Dissolved Co in Ti2N in P42/mnm (rich limits set by the pure elements or spontaneous vacancies, ignoring other compounds) was studied in PBEsol on r2SCAN geometries (remark: the same calculation in r2SCAN missed its lab check), where its equilibrium activation energy Q for diffusion via Ti vacancies in the Ti-rich limit, measured from its lowest-energy site equals 6.48 eV and its equilibrium activation energy for diffusion by the Ti vacancy mechanism, relative to its most stable site (N-rich limit) equals 3.68 eV.

Within optB86b-vdW on r2SCAN geometries, solute Co atoms in CTi in #225 (Δμi ≤ 0 and vacancy E_f ≥ 0 as the only bounds on the rich limits, no limits from other compounds) (remark: the same calculation in r2SCAN missed its lab check; this route is in doubt) is found to have an equilibrium activation energy Q for diffusion via Ti vacancies in the Ti-rich limit, measured from its lowest-energy site of 9.76 eV, an equilibrium activation energy for diffusion by the C vacancy mechanism, relative to its most stable site (Ti-rich limit) of 2.14 eV, an equilibrium activation energy for diffusion by the Ti vacancy mechanism, relative to its most stable site (C-rich limit) of 8.90 eV and an equilibrium activation energy Q for diffusion via C vacancies in the C-rich limit, measured from its lowest-energy site of 4.72 eV.

Solute Cu atoms in NTi in #225 (Δμi ≤ 0 and vacancy E_f ≥ 0 as the only bounds on the rich limits, no limits from other compounds) was studied in RPBE on r2SCAN geometries (remark: the same calculation in r2SCAN missed its lab check), where its equilibrium activation energy Q for diffusion via Ti vacancies in the Ti-rich limit, measured from its lowest-energy site equals 4.41 eV, its equilibrium activation energy for diffusion by the N vacancy mechanism, relative to its most stable site (Ti-rich limit) equals 2.54 eV, its equilibrium activation energy for diffusion by the Ti vacancy mechanism, relative to its most stable site (N-rich limit) equals 2.65 eV and its equilibrium activation energy Q for diffusion via N vacancies in the N-rich limit, measured from its lowest-energy site equals 7.83 eV.

Within RPBE on r2SCAN geometries, dissolved Ru in Ti5Si3 in P63/mcm (rich limits set by the pure elements or spontaneous vacancies, ignoring other compounds) (remark: the same calculation in r2SCAN missed its lab check) is found to have an equilibrium activation energy Q for diffusion via Ti vacancies in the Ti-rich limit, measured from its lowest-energy site of 5.65 eV and an equilibrium activation energy for diffusion by the Ti vacancy mechanism, relative to its most stable site (Si-rich limit) of 4.14 eV.

Within PBEsol on r2SCAN geometries, dissolved Ag in TiSi2 in Fddd (rich limits set by the pure elements or spontaneous vacancies, ignoring other compounds) (remark: the same calculation in r2SCAN missed its lab check; this route is in doubt) is found to have an equilibrium activation energy Q for diffusion via Ti vacancies in the Ti-rich limit, measured from its lowest-energy site of 9.92 eV and an equilibrium activation energy for diffusion by the Ti vacancy mechanism, relative to its most stable site (Si-rich limit) of 5.94 eV.